[r²SCAN with HSE06 band edges] cubic ordered In₀.₁₂₅Ga₀.₈₇₅As in F4̄3m, point defect V_Ga, site 24g at 0.0 0.25 0.25: zero-phonon transition energy for hole capture by the q = 0 defect = 0.60 eV, Franck–Condon relaxation energy on hole trapping by the 0 charge state = 0.31 eV, average phonon energy for hole capture in charge state 0 = 13 meV, lower bound on the Huang–Rhys factor S for hole capture in charge state 0 = 24.4, classical barrier for nonradiative hole capture in charge state 0 = 0.07 eV
[r²SCAN] orthorhombic SmIrSb (samarium iridium antimonide) in Pnma, (001) surface, terminated by Sm over IrSb: surface formation energy = 1.41 J/m²
[r²SCAN] orthorhombic Ca₃VN₃ (calcium vanadium nitride) in Cmcm, electron self-trapping (remark: no self-trapped carrier was found): energy gain of the trapped state over the delocalized state = 0.00 eV
[r²SCAN with HSE06 band edges] monoclinic YOF (yttrium oxyfluoride) in P2₁/c, point defect Zr_Y: ε(+/0) − Ev = 5.37 eV, Ec − ε(+/0) = 1.29 eV, ε(0/-) − Ev = 6.02 eV, Ec − ε(0/-) = 0.64 eV, ε(-/2-) − Ev = 6.27 eV, Ec − ε(-/2-) = 0.39 eV
[r²SCAN] cubic Y₄Ge₃ (yttrium germanide) in I4̄3d, (211) surface, terminated by Y over Ge: E_vac − EF = 2.79 eV
[r²SCAN+rVV10 with HSE06 band edges] AgMg2AlTe4 in I-42m, Mg on Al's site: unpaired electron number in the q = 0 state = 1, unpaired electron number in the q = -1 state = 0.00
[r²SCAN] Na2Mg(CO3)2 in R-3, (01-12) surface, ending in O over Na, from the bulk band edges: IP = 6.27 eV
[r²SCAN] Ca₀.₉Sr₀.₁MoO₄ in I4₁/a, chemically disordered alloy: E_f = -2.75 eV per atom
[r²SCAN+rVV10] rhombohedral ordered Hg₀.₅Cd₀.₅S in R3m, (101̄4) surface, terminated by half a plane of HgCd over 2 S, from the bulk band edges: conduction band minimum below the vacuum level = 5.18 eV
[r²SCAN] Co4Si in I4/m, (101) surface, ending in half a plane of Si over Co: vertical relaxation of surface silicon (negative towards the centre of the slab) = -0.26 Å
[HSE] stannite copper cadmium germanium sulfide, (001) surface, terminated by half a plane of Cu over 2 S, from the bulk band edges: IP = 5.51 eV
[r²SCAN] Nb (niobium metal), point defect V_Nb⁰, Nb-rich: energy of formation = 2.93 eV; vs experiment: Nb (Im-3m): vacancy formation energy = 2.6 eV (monovacancy formation enthalpy, positron annihilation)
[r²SCAN with HSE06 band edges] T2-MgAl2C2 in P-3m1, Al vacancy: ε(2-/3-) − Ev = 1.09 eV, Ec − ε(2-/3-) = 1.40 eV
[r²SCAN+U] monoclinic La₂MnVO₆ (lanthanum manganese vanadium oxide) in P2₁/c, (101̄) surface, terminated by O over O and O: local magnetic moment of the topmost Mn atoms = 4.03 Bohr magnetons, local magnetic moment of the topmost V atoms = 0.81 Bohr magnetons
[HSE] rhabdophane-type neodymium orthophosphate, (213̄0) surface, terminated by O (out of Nd₂P₂O₂) over NdPO₃ (out of NdPO₆), O, NdPO₂ (out of Nd₂P₂O₂), O, NdPO₅ (out of NdPO₆) and O, from the bulk band edges (remark: 4f levels left out): conduction band minimum below the vacuum level = 1.61 eV
[DD-RSH-CAM] monoclinic zirconium oxide in P2₁/c, point defect Moᵢ (remark: further charges may be stable): ε(3+/2+) − Ev = 3.46 eV, Ec − ε(3+/2+) = 2.81 eV, ε(2+/+) − Ev = 4.02 eV, Ec − ε(2+/+) = 2.26 eV, ε(+/0) − Ev = 4.99 eV, Ec − ε(+/0) = 1.28 eV